Simulation summary

| formula | symmetry | system | method | remark | ⁶⁷Zn electric quadrupole coupling e²qQ/h [MHz] | ∫(ρ↑ − ρ↓) dV over the atom's Voronoi cell [electrons] |
|---|---|---|---|---|---|---|
| InGaZnO4 | P2/m | Zn-vacancy pair (Zn_{Ga}–V_{O}), Ga and Zn ordered in rows, charge 0, spin 1/2, on the O site with 2 Ga and 2 Zn at a mean 1.99 Å, about Cs symmetry, nucleus: Zn with 4 O at 1.97 to 2.21 Å, with the most spin, mean of 2 alike | PBEsol on HSE06 geometries | this charge is never the stable one | 30.0 | 0.164 |